Calculated properties

When a neutral Ga-on-Te antisite (next to 1 Au and 2 Ga) in AuGa5Te8 [P-42m] (28-atom cell, from the pure elements) is calculated with PET-OMat-S+D3(BJ) (machine-learned potential), the defect formation energy is 1.13 eV.

When Y4Sb3S [Cmmm] is calculated with HSE12, the density of states within about 0.4 eV of the Fermi energy is 0.219 states/eV per atom.

When Ca2MgPt7P3 [I-4m2] is calculated with MS-B86bl, the density of states within about 0.4 eV of the Fermi energy is 0.318 states/eV per atom.

When PbZrO3 [R3c] is calculated with MACE-MPA-0 (machine-learned potential), the polycrystalline shear modulus in the Voigt-Reuss-Hill approximation is 43.61 GPa, the VRH Young's modulus is 110.4 GPa, the second-order elastic constant C11 is 177.5 GPa, the second-order elastic constant C12 is 64.31 GPa, the second-order elastic constant C13 is 31.52 GPa and the second-order elastic constant C33 is 119.7 GPa.

We ran optB88-vdW on Pd2Ge3 [#62] (remark: doubtful: it includes the strain energy of another functional's geometry) and found that its E_form is -0.22 eV/atom.

When Ni3Cs2Te4 [#69] is calculated with TM (remark: doubtful: it includes the strain energy of another functional's geometry), the E_form is -0.48 eV/atom.

When Bi4Y3Ca [#13] is calculated with MACE-MPA-0 (machine-learned potential), the polycrystalline shear modulus in the Voigt-Reuss-Hill approximation is 19.00 GPa, the VRH Young's modulus is 49.39 GPa, the Poisson's ratio (Hill) is 0.300, the polycrystalline longitudinal sound velocity is 3.022 km s⁻¹, the aggregate shear-wave velocity VS is 1.616 km s⁻¹ and the Debye characteristic temperature from elastic data is 168.2 K.

When a neutral S vacancy (site 2 of 3) in Mg3Zn3S5Se [Cm] (36-atom cell, from the pure elements) is calculated with HSE06, the defect formation energy is 4.23 eV.